{"formula": "isolated Ni_ad on Ag(111) (biaxial tension, ε = 1.5%)", "xc": "r2SCAN+rVV10", "distance to the nearest Ag atom (at its lowest site) [Å]": 2.53, "height above the clean surface's outermost atom (at its lowest site) [Å]": 1.85, "Bader charge (at its lowest site) [e]": 0.11, "magnitude of its Hirshfeld spin moment (at its lowest site) [μB]": 1.11, "energy in the hcp hollow less that in the fcc hollow [eV]": 0.011}
{"formula": "W/Ag(2 ML)/Pt(111) (single adatom, pseudomorphic film)", "xc": "DFT-PBEsol", "remark": "the added element's arrangement is assumed", "distance to the nearest Ag atom (at its lowest site) [Å]": 2.68, "height above the clean surface's outermost atom (at its lowest site) [Å]": 2.07, "Bader charge (at its lowest site) [e]": 0.34, "magnitude of its Hirshfeld spin moment (at its lowest site) [μB]": 3.89}